Computed values

## layer of adsorbed SiH on Si-terminated C49 TiSi2(021) (lattice parameters a < c < b), surface cell area 1.36 nm²
RPBE//rev-vdW-DF2 results
remark: not checked against measurements
E_form per adsorbate (mean, 11.8 nm⁻², reference states SiH4(g), H2(g)): 0.05 eV
E_form per adsorbate (mean, 12.5 nm⁻², reference states SiH4(g), H2(g)): 0.09 eV

## CH-covered Hf/N-terminated HfN(100), surface cell area 1.03 nm²
r²SCAN+rVV10//rev-vdW-DF2 results
remark: not checked against measurements; lies above a mixture of thinner and denser layers in rev-vdW-DF2; the program warned about an electronic state
E_form per adsorbate (mean, 3.9 nm⁻², reference states CH4(g), H2(g)): 1.98 eV

## adsorbed layer of F atoms on Si-terminated CoSi2(111), surface cell area 1.12 nm²
r²SCAN+rVV10//rev-vdW-DF2 results
remark: not checked against measurements; lies above a mixture of thinner and denser layers in rev-vdW-DF2
E_form per adsorbate (mean, 3.6 nm⁻², F2(g) reference): -4.12 eV
E_form per adsorbate (mean, 5.4 nm⁻², F2(g) reference): -4.16 eV

## MeCp adlayer on the Ir(111) surface, surface cell area 1.61 nm²
optB88-vdW//rev-vdW-DF2 results
remark: not checked against measurements; a forced packing, past saturation
E_form per adsorbate (mean, 4.3 nm⁻², reference states CH4(g), H2(g)): 5.85 eV

## an adlayer of atomic F on Rh(211), 1.07 nm² cell
rev-vdW-DF2 results
remark: the surface itself rearranges; may be far too high, as forms that rebuild the surface were set aside
E_form per adsorbate (mean, 22.5 nm⁻², F2(g) reference): -1.97 eV

## an adlayer of OH on Al/Ir-terminated IrAl(110), 1.02 nm² cell
RPBE//rev-vdW-DF2 results
remark: not checked against measurements; the surface itself rearranges
E_form per adsorbate (mean, 11.7 nm⁻², reference states H2O(g), H2(g)): -0.19 eV
E_form per adsorbate (mean, 13.7 nm⁻², reference states H2O(g), H2(g)): -0.14 eV
E_form per adsorbate (mean, 15.6 nm⁻², reference states H2O(g), H2(g)): -0.06 eV

## NH adlayer/ε-TaN(10-11) (N-terminated), surface cell area 1.12 nm²
optB88-vdW//rev-vdW-DF2 results
remark: not checked against measurements; the surface itself rearranges
E_form per adsorbate (mean, 12.5 nm⁻², reference states NH3(g), H2(g)): 0.00 eV

## NH/Al3Ti(110) adlayer system with Al termination, surface cell area 1.4 nm²
r²SCAN+rVV10//rev-vdW-DF2 results
remark: not checked against measurements; the surface itself rearranges; at best metastable in rev-vdW-DF2; may be far too high, as forms that rebuild the surface were set aside
E_form per adsorbate (mean, 15.0 nm⁻², reference states NH3(g), H2(g)): -0.77 eV

## Co adatom layer on CoAl(110) terminated by both Al and Co atoms, surface cell area 0.91 nm²
rev-vdW-DF2 results
remark: not checked against measurements; at best metastable in rev-vdW-DF2; lies above a mixture of thinner and denser layers in rev-vdW-DF2
adlayer formation energy per adsorbate at 18.6/nm², with bulk Co as the reference state: 0.36 eV

## Si/Ti-terminated Ti5Si3(0001) with additional Si adatoms on top, surface cell area 1.44 nm²
optB88-vdW//rev-vdW-DF2 results
remark: not checked against measurements; its magnetic state may differ from rev-vdW-DF2's; the program warned about an electronic state
E_form per adsorbate (mean, 2.1 nm⁻², reference states SiH4(g), H2(g)): -0.34 eV
E_form per adsorbate (mean, 4.2 nm⁻², reference states SiH4(g), H2(g)): -0.27 eV
E_form per adsorbate (mean, 6.3 nm⁻², reference states SiH4(g), H2(g)): -0.26 eV
E_form per adsorbate (mean, 16.7 nm⁻², reference states SiH4(g), H2(g)): -0.26 eV

## Sc adatom layer on Al3Sc(111) terminated by both Al and Sc atoms, surface cell area 1.16 nm²
rev-vdW-DF2 results
remark: not checked against measurements; at best metastable in rev-vdW-DF2; lies above a mixture of thinner and denser layers in rev-vdW-DF2; the program warned about an electronic state
adlayer formation energy per adsorbate at 12.1/nm², with bulk Sc as the reference state: 0.17 eV

## an adlayer of C2H5 on Ru(10-11), 0.93 nm² cell
r²SCAN+rVV10//rev-vdW-DF2 results
E_form per adsorbate (mean, 1.1 nm⁻², reference states CH4(g), H2(g)): 0.47 eV
E_form per adsorbate (mean, 2.2 nm⁻², reference states CH4(g), H2(g)): 0.51 eV
E_form per adsorbate (mean, 3.2 nm⁻², reference states CH4(g), H2(g)): 0.56 eV
E_form per adsorbate (mean, 4.3 nm⁻², reference states CH4(g), H2(g)): 0.64 eV
E_form per adsorbate (mean, 5.4 nm⁻², reference states CH4(g), H2(g)): 0.81 eV
E_form per adsorbate (mean, 6.5 nm⁻², reference states CH4(g), H2(g)): 0.96 eV

## adsorbed layer of C atoms on Al-terminated NiAl(100), surface cell area 1.0 nm²
RPBE//rev-vdW-DF2 results
remark: not checked against measurements; the surface itself rearranges; at best metastable in rev-vdW-DF2
E_form per adsorbate (mean, 10.0 nm⁻², reference states CH4(g), H2(g)): 2.32 eV

## (CH3)3CN-covered Mo(321), surface cell area 1.67 nm²
rev-vdW-DF2 results
remark: not checked against measurements
Ē_f per adsorbate (θ = 4.2 nm⁻², zero of energy: CH4(g), NH3(g), H2(g)): 1.25 eV

## atomic F adlayer on W(110), surface cell area 1.14 nm²
rev-vdW-DF2 results
E_form per adsorbate (mean, 0.9 nm⁻², F2(g) reference): -3.90 eV
E_form per adsorbate (mean, 2.6 nm⁻², F2(g) reference): -3.96 eV
E_form per adsorbate (mean, 5.3 nm⁻², F2(g) reference): -3.98 eV
E_form per adsorbate (mean, 7.9 nm⁻², F2(g) reference): -3.97 eV
E_form per adsorbate (mean, 10.5 nm⁻², F2(g) reference): -3.93 eV
E_form per adsorbate (mean, 14.1 nm⁻², F2(g) reference): -3.86 eV

## adsorbed layer of Ni atoms on Si-terminated NiSi2(111), surface cell area 1.15 nm²
optB88-vdW//rev-vdW-DF2 results
remark: not checked against measurements; lies above a mixture of thinner and denser layers in rev-vdW-DF2
adlayer formation energy per adsorbate at 5.2/nm², with bulk Ni as the reference state: -0.17 eV